TaAu₅ (C2/m) / r2SCAN+SOC / calculated band gap 0.00 eV
InGaAlP₃ (0 1 0) surface (Cc), 11.9 Å thin film / WC / ionization potential 5.17 eV
ordered Al₂Sn₀.₅Si₀.₅Se (I4̄) / HSE03 / mean electron effective mass 0.35 electron masses
SrRhGa₃ (1 0 0) surface (I4mm), 6.5 Å thin film / WC (remark: doubtful: it includes the strain energy of another functional's geometry) / surface energy 1.01 J/m²
RhAu₄ (1 1 0) surface (I4/m), 13.5 Å thin film / HSEsol / calculated band gap 0.00 eV
Ag₂GeSSe₂ (1 0 0) surface (Cmc2₁), 12.1 Å thin film / vdW-DF3-opt2 / ionization potential 5.58 eV
SnGe2 (I-4m2) / HSE06 / density of states within about 0.4 eV of the Fermi level 0.028 states/eV per atom
MnPdCoNi₅ (Amm2) / PBEsol / calculated band gap 0.00 eV
ScNiP (1 0 0) surface (Pnma), 9.4 Å thin film / PET-OMat-S (machine-learned potential) / surface energy 1.89 J/m²
Zr₂TaS₆, free-standing 2D crystal / r2SCAN / lattice constant a 3.572 Å / lattice constant b 18.64 Å / height between the outermost atoms 2.986 Å
FePtNi2 (I-4m2), (100) surface, 5.4 Å film / r2SCAN / density of states within about 0.2 eV of the Fermi level 0.932 states/eV per atom / spin polarisation near the Fermi level -70.21 % / largest spin moment on one atom 3.427 μB
La₈PdSn₂, slab cut parallel to the (001) plane, approximately 13 Å thick, indexed in the unit cell of the ordered structure / PBEsol / calculated band gap 0.00 eV
CaInGe (P63/mmc), Ta substituting for Ca (next to 6 Ge), 1 in 12 / OFR2 / density of states within about 0.4 eV of the Fermi level 0.311 states/eV per atom
Rb2CaZn2Se2S2 (Cm) / r2SCAN / formation energy -1.43 eV per atom
WAlO4 (Cmmm), Ta substituting for W, 1 in 4 / PBEsol (remark: doubtful: the cell's symmetry or starting geometry may have kept it from a lower structure) / density of states within about 0.4 eV of the Fermi level 0.209 states/eV per atom
Ba4Ta2O9 (P63/m), Br substituting for O (4-fold site), 1 in 18 / LDA (remark: doubtful: differences from other cells or methods may come from unequal k-meshes, smearings or other settings) / largest spin moment on one atom 0.432 μB
BaCuSeF (1 0 0) surface (P4/nmm), 8.3 Å thin film / r2SCAN+SOC (remark: doubtful: it includes the strain energy of another functional's geometry) / surface energy 0.46 J/m²
Ni₃Si (Pm3̄m) / r2SCAN-L / density of states within about 0.4 eV of the Fermi level 0.637 states/eV per atom
CoNi₂Zn (112̄0) surface (R3̄m), 3.8 Å thin film / HSE06 / calculated band gap 0.00 eV
Y₃NiGa₃Si₂ (P6̄2m) / PBEsol (remark: without LO-TO splitting) / highest zone-center phonon frequency 324 cm⁻¹
tetragonal VIr (1 0 1) surface, 8.7 Å thin film / HSE06 / work function 4.58 eV
LiO₃ (0 1 0) surface (Imm2), 9.9 Å thin film / PET-OMat-S (machine-learned potential) / surface energy 0.32 J/m²
Lu₂Te₃ (R3̄) / HSE06 / formation energy -1.57 eV per atom
RbBeF₃ (P2₁2₁2₁), neutral hydrogen interstitial, 40-atom simulation cell / HSE06 (remark: doubtful: two programs disagree under PBEsol) / largest spin moment on one atom 0.834 μB
Pd₃ZnIn₂ (P4/mmm), nickel dopant on a palladium site (next to 4 In, 6 Pd and 4 Zn), 1/12 substitution / PBEsol / density of states within about 0.4 eV of the Fermi level 0.390 states/eV per atom
ordered Ga₀.₂₅Al₀.₇₅P₀.₂₅Sb₀.₇₅ (R3m), neutral vacant gallium site, 32-atom simulation cell / N12 / density of states within about 0.4 eV of the Fermi level 0.287 states/eV per atom
VCoNi₂Si₅ (1 0 0) surface (Imm2), 5.7 Å thin film / PET-OMat-S (machine-learned potential) / surface energy 1.69 J/m²
Hf₅Ge₃ (P6₃/mcm), silver dopant on a hafnium site (8-fold site), 1/20 substitution / r2SCAN / substitution energy 2.02 eV
La₂PtGa (0 1 0) surface (P2₁/m), 10.8 Å thin film / HSE06 / work function 3.08 eV
Na2NiPbO4 (P2/m) / MACE-MPA-0 (machine-learned potential) / bulk modulus 90 GPa
Hf₂Te (1 0 0) surface (C2/m), 22.6 Å thin film / SOGGA / density of states within about 0.2 eV of the Fermi level 0.753 states/eV per atom
CdIn₂S₂Se₂ (C2), lead dopant on an indium site (site 1 of 2), 1/10 substitution / LDA / calculated gap between filled and empty levels 0.000 eV